With rev-vdW-DF2, we obtain for monolayer WS2 with an adsorbed Mo_3 cluster (lowest-energy structure found, unreacted with the surface) (remark: the same calculation in r2SCAN+rVV10 missed its lab check) a binding energy per atom against isolated adatoms (positive if bound) of 2.04 eV.
Calculations on a cluster of 2 manganese atoms on a silanized, (101)-oriented α-cristobalite SiO2 substrate with 2.4 trimethylsilyloxy and 2.4 OH groups per square nanometre (lowest-energy structure found, unreacted with the surface) with GGA-PBEsol (remark: the same calculation in r2SCAN+rVV10 missed its lab check; an atom lies within the surface; may include a change of the surface itself; rests on an intact structure that is metastable against reacting with the surface) yield a binding energy per atom against isolated adatoms (positive if bound) of 0.42 eV and an energy to detach one atom as an isolated adatom of 0.84 eV.